Computed values

MACE-MPA-0 (machine-learned potential) predicts that a neutral S vacancy defect (VS) in ordered PuSe0.25S0.75 in Pm-3m (32-atom host supercell, chemical potentials taken from the elemental phases) has a defect formation energy of 5.0 eV. GAM gives a neutral As vacancy in CsCuAs in C2/m (36-atom cell, from the pure elements) (remark: doubtful: it includes the strain energy of another functional's geometry) a defect formation energy of 1.0 eV. GGA-PBEsol gives a neutral Al vacancy defect (VAl) in Al2Mn2LaC in P4/mmm (24-atom host supercell, chemical potentials taken from the elemental phases) a defect formation energy of 2.1 eV. rev-vdW-DF2 gives a neutral Ga vacancy defect (VGa) (site 3 of 5) in Ga5InPAs5 in Pm (24-atom host supercell, chemical potentials taken from the elemental phases) (remark: doubtful: it includes the strain energy of another functional's geometry) a defect formation energy of 2.9 eV. HSE gives a neutral Hf vacancy defect (VHf) (site 1 of 3) in Ru6ZrHf5 in Cmmm (36-atom host supercell, chemical potentials taken from the elemental phases) (remark: doubtful: it includes the strain energy of another functional's geometry) a defect formation energy of 4.6 eV. r²SCAN gives a neutral S-on-Sn antisite (SSn) (next to 6 S) in SnZrS3Se in C2/m (24-atom host supercell, chemical potentials taken from the elemental phases) a defect formation energy of 3.0 eV. GGA-PBEsol predicts that a neutral Zr vacancy in ZrPd5As in P4/mmm (28-atom cell, from the pure elements) has a defect formation energy of 3.5 eV. r2SCAN+SOC gives a neutral La vacancy defect (VLa) (next to 12 La) in La7Mg in Fm-3m (32-atom supercell, Mg-rich conditions) a defect formation energy of 1.6 eV. optB88-vdW predicts that a neutral Sr vacancy defect (VSr) in SrNa2O2 in P-3m1 (45-atom host supercell, chemical potentials taken from the elemental phases) (remark: doubtful: it includes the strain energy of another functional's geometry) has a defect formation energy of 7.7 eV. r²SCAN predicts that a neutral Rb vacancy defect (VRb) in ThRb2Cl2I4 in C2/m (36-atom host supercell, chemical potentials taken from the elemental phases) has a defect formation energy of 4.7 eV. LDA gives a neutral Se vacancy (site 6 of 8) in Ta2Sn3S2Se8 in P3m1 (45-atom cell, from the pure elements) (remark: doubtful: it includes the strain energy of another functional's geometry) a defect formation energy of 1.3 eV. r2SCAN+D3(BJ)-ATM predicts that a neutral O vacancy defect (VO) (site 2 of 3) in NbCaSr2O6 in P2_1/c (40-atom host supercell, chemical potentials taken from the elemental phases) has a defect formation energy of -0.8 eV. PET-MAD-S 1.6 (machine-learned potential) predicts that a neutral Ti vacancy defect (VTi) in IrTi2 in I4/mmm (27-atom supercell, Ir-rich conditions) has a defect formation energy of 1.8 eV. GGA-PBEsol predicts that a neutral In-on-Al antisite (InAl) in Al4InCuO8 in F-43m (56-atom host supercell, chemical potentials taken from the elemental phases) has a defect formation energy of 4.2 eV. PET-OMat-S (machine-learned potential) predicts that a neutral Ta vacancy defect (VTa) in Co9MoTa2 in P-3m1 (36-atom host supercell, chemical potentials taken from the elemental phases) has a defect formation energy of 3.9 eV. r²SCAN gives a neutral Se vacancy defect (VSe) in LaCaSe2 in I4_1/amd (32-atom host supercell, chemical potentials taken from the elemental phases) a defect formation energy of 5.1 eV. r2SCAN+D3(BJ)-ATM predicts that a neutral H interstitial (H_i) in Mo3NbTi4C4 in R3m (24-atom host supercell, chemical potentials taken from the elemental phases) has a defect formation energy of -0.8 eV. vdW-DF-cx gives a neutral In-on-Au antisite (InAu) in InAuBa2O4 in P4/mmm (32-atom host supercell, chemical potentials taken from the elemental phases) (remark: doubtful: it includes the strain energy of another functional's geometry) a defect formation energy of 0.6 eV. PET-OMat-S+D3(BJ) (machine-learned potential) predicts that a neutral Se-on-Sn antisite (SeSn) in a sheet of SnPdSe4 (36-atom host supercell, chemical potentials taken from the elemental phases) has a defect formation energy of 1.8 eV. r²SCAN predicts that a neutral vanadium-on-Si antisite (next to 8 Mo and 2 Si) in Mo8VTaSi6 in C2 (32-atom host supercell, chemical potentials taken from the elemental phases) has a defect formation energy of 1.7 eV. HSE predicts that a neutral Ti vacancy defect (Va_Ti) (12-fold site) in V8Ti5 in R-3m (52-atom supercell, Ti-rich conditions) (remark: doubtful: it includes the strain energy of another functional's geometry) has a defect formation energy of 1.6 eV. r²SCAN gives a neutral Ti-on-Cu antisite in Hf2TiCu4Si4 in C2/m (33-atom cell, from the pure elements) a defect formation energy of 0.7 eV. PET-OMat-S+D3(BJ) (machine-learned potential) gives a neutral Zn-on-Sn antisite (ZnSn) in Zn2SnMgO4 in Cm (32-atom host supercell, chemical potentials taken from the elemental phases) a defect formation energy of -1.0 eV. MS1 predicts that a neutral Sr vacancy defect (VSr) (12-fold site) in YSrO in P-1 (36-atom host supercell, chemical potentials taken from the elemental phases) (remark: doubtful: it includes the strain energy of another functional's geometry) has a defect formation energy of 1.0 eV.